the reaction Ru(cyclo[CH2CHCHCHCHCH])* → Ru* + cyclo[CH2CHCHCHCHCH]* on Ru(10-11) by harmonic transition-state theory on optB88-vdW//rev-vdW-DF2 (remark: the same calculation in rev-vdW-DF2 missed its lab check on barriers; the barrier may be too low, as DFT didn't follow the whole path) => log10 of the rate constant of the forward reaction in s⁻¹ at 200 °C 6.7, log10 of the rate constant of the forward reaction in s⁻¹ at 300 °C 7.8, log10 of the rate constant of the forward reaction in s⁻¹ at 400 °C 8.6, log10 of the reverse rate constant in s⁻¹ at 300 °C, per site at unit coverages 5.5
cyclo[CCHCHCH(O)CHCH]_ad + O_ad → cyclo[CCCHCH(O)CHCH]_ad + OH_ad on the (110) surface of Mo by harmonic transition-state theory on RPBE//rev-vdW-DF2 => lg(k_f/s⁻¹) at 200 °C, site-normalised, unit coverages -1.6, lg(k_f/s⁻¹) at 300 °C, site-normalised, unit coverages 1.0, lg(k_f/s⁻¹) at 400 °C, site-normalised, unit coverages 2.8, log10 of the reverse rate constant in s⁻¹ at 300 °C, per site at unit coverages 5.8
the reaction CCH2CH2CCCH2CHC* + O* → CCH2CH2CCCHCHC* + OH* on Ir(111) by harmonic transition-state theory on r²SCAN+rVV10//rev-vdW-DF2 (remark: the same calculation in rev-vdW-DF2 missed its lab check on barriers; a much lower path may exist) => lg(k_f/s⁻¹) at 200 °C, site-normalised, unit coverages -2.5, lg(k_f/s⁻¹) at 300 °C, site-normalised, unit coverages 0.3, lg(k_f/s⁻¹) at 400 °C, site-normalised, unit coverages 2.3, log10 of the reverse rate constant in s⁻¹ at 300 °C, per site at unit coverages 2.9
elementary step CH3OH* → CH3O* + H* on CO-covered Rh(111) with 9.9 preadsorbed CO per nm², simulation cell of 1.01 nm² in the surface plane by harmonic transition-state theory on rev-vdW-DF2 (remark: this method missed its lab check on clean surfaces' barriers; the barrier may be too high, as the path starts above the reactants' lowest state) => log10 of the rate constant of the forward reaction in s⁻¹ at 200 °C 0.2, log10 of the rate constant of the forward reaction in s⁻¹ at 300 °C 2.4, log10 of the rate constant of the forward reaction in s⁻¹ at 400 °C 3.9, log10 of the reverse rate constant in s⁻¹ at 300 °C, per site at unit coverages 5.9, log10(s_r) at 300 °C, with s_r the reactive sticking coefficient without blocking by the layer -8.8
SiHCl2* → SiCl2* + H* on Si-terminated TiSi(210) (b < c < a) by harmonic transition-state theory on optB88-vdW//rev-vdW-DF2 (remark: the same calculation in rev-vdW-DF2 missed its lab check on barriers) => log10 of the rate constant of the forward reaction in s⁻¹ at 200 °C 7.7, log10 of the rate constant of the forward reaction in s⁻¹ at 300 °C 8.7, log10 of the rate constant of the forward reaction in s⁻¹ at 400 °C 9.4, log10 of the reverse rate constant in s⁻¹ at 300 °C, per site at unit coverages 10.0
the reaction cyclo[CH(SiI3)CHCHCHCH]* → (Cp)* + SiI3* on Si-terminated C54-TiSi2(111) by harmonic transition-state theory on optB88-vdW//rev-vdW-DF2 (remark: the same calculation in rev-vdW-DF2 missed its lab check on barriers; a lower path, on which other bonds change too, may exist) => log10 of the rate constant of the forward reaction in s⁻¹ at 200 °C 5.5, log10 of the rate constant of the forward reaction in s⁻¹ at 300 °C 7.1, log10 of the rate constant of the forward reaction in s⁻¹ at 400 °C 8.3, log₁₀ of the surface reaction probability per collision from the gas phase at 300 °C -3.2
the reaction NH3* + F* → NH2* + HF* on Co(0001) by harmonic transition-state theory on RPBE//rev-vdW-DF2 => lg(k_f/s⁻¹) at 200 °C, site-normalised, unit coverages 4.5, lg(k_f/s⁻¹) at 300 °C, site-normalised, unit coverages 5.8, lg(k_f/s⁻¹) at 400 °C, site-normalised, unit coverages 6.8, log10 of the reverse rate constant in s⁻¹ at 300 °C, per site at unit coverages 9.5
the reaction CH2CHCH2* → CH2CHCH* + H* on Ni-terminated δ-Ni2Si(100) (axes b < a < c) by harmonic transition-state theory on RPBE//rev-vdW-DF2 => log10 of the rate constant of the forward reaction in s⁻¹ at 200 °C 2.5, log10 of the rate constant of the forward reaction in s⁻¹ at 300 °C 4.3, log10 of the rate constant of the forward reaction in s⁻¹ at 400 °C 5.6, log10 of the reverse rate constant in s⁻¹ at 300 °C, per site at unit coverages 10.3
surface reaction Si3H8* + I* → SiH3SiH2SiH2* + HI* on the Si-terminated (112) surface of tetragonal MoSi2 by harmonic transition-state theory on optB88-vdW//rev-vdW-DF2 (remark: the same calculation in rev-vdW-DF2 missed its lab check on barriers) => lg(k_f/s⁻¹) at 200 °C, site-normalised, unit coverages 0.2, lg(k_f/s⁻¹) at 300 °C, site-normalised, unit coverages 2.3, lg(k_f/s⁻¹) at 400 °C, site-normalised, unit coverages 3.8, log10 of the reverse rate constant in s⁻¹ at 300 °C, per site at unit coverages 8.0
Sc(CH3C(CH2)CH3)Cl2* → ScCl2* + CH3C(CH2)CH3* on the Al/Sc-terminated Al3Sc(111) surface by harmonic transition-state theory on RPBE//rev-vdW-DF2 (remark: only an estimate, as no saddle converged) => log10 of the rate constant of the forward reaction in s⁻¹ at 200 °C 7.9, log10 of the rate constant of the forward reaction in s⁻¹ at 300 °C 8.8, log10 of the rate constant of the forward reaction in s⁻¹ at 400 °C 9.5, log10 of the reverse rate constant in s⁻¹ at 300 °C, per site at unit coverages 11.4
AlH2Cl(ads) → AlHCl(ads) + H(ads) on Al-terminated γ-TiAl(110) by harmonic transition-state theory on r²SCAN+rVV10//rev-vdW-DF2 (remark: the same calculation in rev-vdW-DF2 missed its lab check on barriers; a bond is so stretched that an adsorbate may be little more than its pieces; the slab's lower magnetic state isn't used) => log10 of the rate constant of the forward reaction in s⁻¹ at 200 °C 11.5, log10 of the rate constant of the forward reaction in s⁻¹ at 300 °C 11.7, log10 of the rate constant of the forward reaction in s⁻¹ at 400 °C 11.9
reaction (CH3)2NNH2* + O* → CH3N(CH2)NH2* + OH* on the W(110) surface by harmonic transition-state theory on rev-vdW-DF2 (remark: this method missed its lab check on barriers) => lg(k_f/s⁻¹) at 200 °C, site-normalised, unit coverages -1.2, lg(k_f/s⁻¹) at 300 °C, site-normalised, unit coverages 1.2, lg(k_f/s⁻¹) at 400 °C, site-normalised, unit coverages 2.8, log10 of the reverse rate constant in s⁻¹ at 300 °C, per site at unit coverages 4.8